DFT results

Ca$_{2}$Sb (P4/nmm) (on the lattice of Y2Sb) was studied in DFT (PBEsol), where its D(E) averaged from about 0.2 eV below to about 0.2 eV above E$_{F}$ equals 1.137 states/eV per atom, its orientationally averaged unscreened plasma frequency equals 1.914 eV, its in-plane Drude plasma frequency equals 1.966 eV, its Drude plasma frequency for light polarized along c equals 1.803 eV, its ρ × λ (directional average) equals 19.50 10⁻¹⁶ Ω m² and its ρλ figure of merit for basal-plane transport equals 18.20 10⁻¹⁶ Ω m².
HgLiRbSe$_{2}$ (I$\bar{4}$m2) was studied in DFT (PBEsol), where its min. optical phonon freq. at Γ (imag. as negative) equals 49.74 1/cm.
Within PET-OMAD-S (machine-learned potential), Ag$_{3}$AuP$_{2}$Sb$_{2}$Sr$_{4}$ (Imm2) is found to have a transverse acoustic velocity v$_{T}$ in polycrystalline form of 2.248 km/s and an elastic-constant Debye temperature T$_{D}$ of 253.8 K.
Within DFT-LDA, Al$_{4}$GaInN$_{3}$P$_{3}$ (Cm) (+3% uniaxial strain along [100], other dimensions held) is found to have a calculated band gap of 0.00 eV.
MgO$_{3}$Pt (Cmcm) was studied in hybrid DFT (HSE06), where its calculated band gap equals 3.28 eV.
BaBr$_{6}$NiZn (P312) was studied in WC, where its heat of formation equals -1.26 eV atom⁻¹.
BCaLiO$_{3}$ (P$\bar{1}$) was studied in r²SCAN+D3(BJ)-ATM, where its CBM effective mass equals 0.57 m₀.
Within GFN1-xTB (tight binding), ordered Ge$_{0.5}$Si$_{2.5}$C (Amm2) (at 1.5 GPa) is found to have a volume of 16.3 Å^3/atom.
zinc-blende SiGe (F-43m) (at 3 GPa) was studied in WC, where its volume equals 21.0 Å^3/atom.
Within PBEsol+D3, Bi$_{2}$S$_{3}$ (P2$_{1}$/m) is found to have a calculated minimum vertical band gap of 1.221 eV. Experiment gives Bi2S3 (Pnma) a smallest direct gap of 1.7 eV (electrodeposited film).
B$_{4}$FeRe$_{3}$ (Pm) was studied in DFT (PBEsol), where its volume equals 9.4 Å^3/atom.
Mo$_{2}$O$_{8}$Zr (Pmn2$_{1}$) (+1.6% biaxial strain in the (001) plane, other dimensions held) was studied in DFT (r2SCAN), where its energy relative to the unstrained structure equals 3.566 meV atom⁻¹ and its average in-plane stress (tensile positive) equals 1.786 GPa.
LaRu2GeAs (I4mm) was studied in hybrid DFT (HSE06), where its calculated band gap equals 0.00 eV.
Within GFN1-xTB (tight binding), InAlP2 (P-4m2) (at 1.5 GPa) (remark: without LO-TO splitting) is found to have a maximum zone-center phonon frequency (no LO-TO splitting) of 388 1/cm.
beta-P$_{2}$W (-1% biaxial strain in the (001) plane) was studied in WC, where its D(E) averaged from about 0.2 eV below to about 0.2 eV above E$_{F}$ equals 0.172 states/eV per atom.
Br$_{3}$I$_{2}$LiTl$_{4}$ (C2/m) was studied in DFT (r2SCAN), where its hole effective mass m$_{h}$* harmonically averaged over directions equals 0.671 m₀.